Calculated properties

Crystal  Space group  Theory  Result
monoclinic UTi3S8  C2/m  r2SCAN+rVV10  nearest neighbours (Ti–S) 2.43 Å; nearest neighbours (U–S) 2.60 Å
orthorhombic Cs3PdPb4  Pmmn  DFT (r2SCAN)  mean Bader charge (Cs) 0.71 e; mean Bader charge (Pd) -0.67 e; mean Bader charge (Pb) -0.36 e
tetragonal La4Mg  I4/m  DFT (r2SCAN)  formation energy 0.0 eV per atom
Sc3TiNb3N8  R-3m  DFT (r2SCAN)  electrons per atom (filled shells, N 2p) 4.1; band centre from the Fermi level (filled shells, N 2p) -4.54 eV
tetragonal Sc2PtAlS  P4/nmm  DFT (r2SCAN)  colour CIELAB (L*) 71; colour CIELAB (a*) 4; colour CIELAB (b*) 5; colour CIELAB (C*) 6
hexagonal Ag4Zn3  P6/mmm  DFT (r2SCAN)  mean Bader charge (Ag) -0.09 e; mean Bader charge (Zn) 0.13 e
tetragonal NaPbRhF6  P42nm  DFT (r2SCAN)  electron density of states mass 9.9 m_e; effective density of conduction states at 300 K 7.8e+20 per cm³; distance to the next conduction band 0.00 eV; hole mass 8.8 m_e; hole density of states mass 14 m_e; effective density of valence states at 300 K 1.3e+21 per cm³
monoclinic Y3Ir2Si4  C2/m  DFT (r2SCAN)  reflectance (450 nm) 42 %; reflectance (550 nm) 44 %; reflectance (633 nm) 47 %; reflectance (650 nm) 47 %
tetragonal Mg5InSn4  P4/mmm  DFT (r2SCAN)  electrons per atom (filled shells, In 5s) 1.6; band centre from the Fermi level (filled shells, In 5s) -5.27 eV; electrons per atom (filled shells, In 5p) 2.7; band centre from the Fermi level (filled shells, In 5p) -3.04 eV; electrons per atom (filled shells, Sn 5s) 1.8; band centre from the Fermi level (filled shells, Sn 5s) -7.10 eV
CrMn3Pd12  P4/mmm  DFT (r2SCAN)  bulk modulus 163 GPa
monoclinic LaNb(PO4)2(SO4)  Cc  DFT (r2SCAN)  energy above hull 62 meV/atom; cohesive energy 5.71 eV/atom; density 3.19 g/cm³
monoclinic Pd8SnP2  C2/m  DFT (r2SCAN)  calculated band gap 0.0 eV
orthorhombic V3Rh  Cmcm  DFT (r2SCAN)  permittivity at 633 nm (ε1) -9.8; permittivity at 633 nm (ε2) 32
monoclinic FrCeAgTe3  P21/m  r2SCAN+rVV10  field gradient Vzz (Fr) -9.60 ×10²¹ V/m²; field gradient's asymmetry (Fr) 0.68; field gradient Vzz (Ag) 1.47 ×10²¹ V/m²; field gradient's asymmetry (Ag) 0.62
tetragonal Ca2Ga2SiO6(OH)2  I-42m  DFT (r2SCAN)  hole mass (in the ab plane) 9.2 m_e; hole mass (along c) 49 m_e
BaSO4  P21/c  r2SCAN shifted to the HSE06 gap  onset of direct absorption at 1 per μm 8.42 eV; calculated onset above band gap 0.56 eV; onset of direct absorption at 10 per μm 8.58 eV; direct absorption at 589 nm 0.00 per μm; efficiency of an ideal solar cell 0.5 μm thick by direct absorption 0.0 %